{"formula": "1T-vanadium ditelluride", "sg": "P-3m1", "case": "sheet, 1-layer", "xc": "r2SCAN+rVV10", "density of states within about 0.2 eV of the Fermi level [states/eV per atom]": 0.541, "spin polarisation near the Fermi level [%]": 69.18, "largest spin moment on one atom [μB]": 1.545}
{"formula": "lithium iron arsenide (LiFeAs)", "sg": "P4/nmm", "case": "(100) face, 3.8 Å slab", "xc": "PBEsol", "density of states within about 0.2 eV of the Fermi level [states/eV per atom]": 0.617, "spin polarisation near the Fermi level [%]": 13.47, "largest spin moment on one atom [μB]": 2.127}
{"formula": "calcium copper oxychloride (Ca2CuO2Cl2)", "sg": "I4/mmm", "case": "(100) face, 7.6 Å slab", "xc": "LDA", "density of states within about 0.2 eV of the Fermi level [states/eV per atom]": 0.321}
{"formula": "AlAgLi2", "sg": "F-43m", "case": "(110) face, 4.4 Å slab", "xc": "PBEsol", "density of states within about 0.2 eV of the Fermi level [states/eV per atom]": 0.319}
{"formula": "NiCoFe", "sg": "Imm2", "case": "(010) face, 3.5 Å slab", "xc": "PBE", "density of states within about 0.2 eV of the Fermi level [states/eV per atom]": 1.523, "spin polarisation near the Fermi level [%]": -78.29, "largest spin moment on one atom [μB]": 2.795}
{"formula": "HfSeTe", "sg": "P3m1", "case": "sheet, 2 layers", "xc": "LDA", "density of states within about 0.2 eV of the Fermi level [states/eV per atom]": 0.219}
{"formula": "MoTaN2", "sg": "P-3m1", "xc": "PBE", "density of states within about 0.2 eV of the Fermi level [states/eV per atom]": 0.389, "mean Fermi velocity [10⁵ m/s]": 6.198}
{"formula": "Sn4Pt", "sg": "Ccce", "case": "(110) face, 8.4 Å slab", "xc": "PBEsol", "density of states within about 0.2 eV of the Fermi level [states/eV per atom]": 0.465}
{"formula": "NiHfGeSi", "sg": "Pmn21", "case": "(100) face, 3.9 Å slab", "xc": "LDA", "remark": "doubtful", "density of states within about 0.2 eV of the Fermi level [states/eV per atom]": 0.405}
{"formula": "Ni2GeSi", "sg": "P21", "case": "(100) surface, 4.5 Å film", "xc": "LDA", "density of states within about 0.2 eV of the Fermi level [states/eV per atom]": 0.413}
{"formula": "Mo2W", "sg": "Fmmm", "xc": "PBEsol", "density of states within about 0.2 eV of the Fermi level [states/eV per atom]": 0.540, "mean Fermi velocity [10⁵ m/s]": 7.777}
{"formula": "WNb", "sg": "Cmmm", "case": "(100) face, 8.0 Å slab", "xc": "PBEsol", "density of states within about 0.2 eV of the Fermi level [states/eV per atom]": 0.998}
{"formula": "AgZr2", "sg": "I4/mmm", "case": "(001) face, 6.0 Å slab", "xc": "PW91", "density of states within about 0.2 eV of the Fermi level [states/eV per atom]": 1.749}
{"formula": "AlCuRhNi", "sg": "Pmm2", "case": "(110) face, 8.6 Å slab", "xc": "PBEsol", "density of states within about 0.2 eV of the Fermi level [states/eV per atom]": 0.873}
{"formula": "Al3Cu2", "sg": "C2/m", "case": "(010) face, 13.1 Å slab", "xc": "r2SCAN", "density of states within about 0.2 eV of the Fermi level [states/eV per atom]": 0.314}
{"formula": "CoPdO2 delafossite", "case": "(11-20) face, 5.6 Å slab", "xc": "PBE", "density of states within about 0.2 eV of the Fermi level [states/eV per atom]": 0.681}
{"formula": "Nb2Ti3N5", "sg": "Immm", "case": "(001) face, 15.2 Å slab", "xc": "PBE", "density of states within about 0.2 eV of the Fermi level [states/eV per atom]": 0.478}
{"formula": "PtCu", "sg": "P4/mmm", "case": "(110) face, 7.8 Å slab", "xc": "PBEsol", "remark": "doubtful", "density of states within about 0.2 eV of the Fermi level [states/eV per atom]": 0.873}
{"formula": "Sn2AgLi2", "case": "(001) film, about 10 Å thick, orientation given in the ordered crystal's axes, with cadmium in place of the outermost lithium", "xc": "PBEsol", "remark": "doubtful", "density of states within about 0.2 eV of the Fermi level [states/eV per atom]": 0.533}
{"formula": "fluorite-type platinum dialuminide", "case": "(110) face, 12.5 Å slab", "xc": "PBEsol", "remark": "doubtful: the k-mesh, or the interpolation on it, may be too coarse", "density of states within about 0.2 eV of the Fermi level [states/eV per atom]": 0.423}
{"formula": "lanthanum dodecaboride (LaB12)", "sg": "Fm-3m", "case": "(001) face, 11.4 Å slab", "xc": "PBE", "density of states within about 0.2 eV of the Fermi level [states/eV per atom]": 0.218}
{"formula": "Ti2HgSn", "sg": "Pmmm", "case": "(110) surface, 7.3 Å film", "xc": "r2SCAN", "density of states within about 0.2 eV of the Fermi level [states/eV per atom]": 1.107}
{"formula": "palladium (Pd)", "case": "(10-10) film, ~9 Å thick, outermost Pd replaced by Pt", "xc": "LDA", "density of states within about 0.2 eV of the Fermi level [states/eV per atom]": 1.518}
{"formula": "molybdenum digermanide (MoGe2)", "case": "(001) film, ~12 Å thick, outermost Ge replaced by Al", "xc": "PBE", "density of states within about 0.2 eV of the Fermi level [states/eV per atom]": 0.778}
{"formula": "indium bismuthide (InBi)", "case": "(100) film, ca. 12 Å thick", "xc": "rSCAN", "remark": "doubtful", "density of states within about 0.2 eV of the Fermi level [states/eV per atom]": 0.480}
{"formula": "TiRu2Cu", "sg": "P4/mmm", "case": "(110) surface, 4.3 Å film", "xc": "PBE", "density of states within about 0.2 eV of the Fermi level [states/eV per atom]": 0.961}
{"formula": "HfZrN2", "sg": "P4/mmm", "case": "(110) surface, 4.5 Å film", "xc": "PBE", "density of states within about 0.2 eV of the Fermi level [states/eV per atom]": 0.497}
{"formula": "indium(III) telluride (In2Te3)", "sg": "R-3m", "case": "sheet, thickness of 3 layers", "xc": "r2SCAN+rVV10", "density of states within about 0.2 eV of the Fermi level [states/eV per atom]": 0.244}
{"formula": "barium (Ba)", "sg": "Fm-3m", "xc": "LDA", "density of states within about 0.2 eV of the Fermi level [states/eV per atom]": 1.653, "mean Fermi velocity [10⁵ m/s]": 3.394}
{"formula": "LiZr", "sg": "P4/nmm", "case": "(100) face, 4.5 Å slab", "xc": "LDA", "density of states within about 0.2 eV of the Fermi level [states/eV per atom]": 1.091}
{"formula": "Fe2SSe", "sg": "P4mm", "case": "sheet, thickness of 2 layers", "xc": "LDA", "remark": "doubtful", "density of states within about 0.2 eV of the Fermi level [states/eV per atom]": 0.629}
{"formula": "Zr2Se3Te", "sg": "Cm", "xc": "PBE", "remark": "doubtful", "density of states within about 0.2 eV of the Fermi level [states/eV per atom]": 0.146}